Calculated properties

Calculations on a substrate-free ZrO2 film with a thickness of 8 cation layers, cut parallel to the (011) plane of the polar Pca21 crystal (polar c axis, 38 Å² surface cell with 2 H2O adsorbed per face and 1 H⁺ moved from the P+ face to the P− face) with r2SCAN+rVV10 (remark: not checked against measurements) yield a normalised mid-film polar displacement δ/δ_bulk along the bulk displacement direction of 105 %, a magnitude of the in-plane cation–anion polar displacement at the film center of 0.207 Å and a cation off-centring towards the positive face, measured relative to the anions at the film centre of 0.223 Å.
With r2SCAN+rVV10, we obtain for a free-standing (010) film of 6 cation layers cut from polar orthorhombic (Pca21) HfO2 (polar axis c, in-plane lattice relaxed, with areas as cut, bare) (remark: not checked against measurements) a normalised mid-film polar displacement δ/δ_bulk along the bulk displacement direction of 105 %, a magnitude of the in-plane cation–anion polar displacement at the film center of 0.303 Å and a mid-film cation–anion polar displacement (out-of-plane magnitude) of 0.000 Å.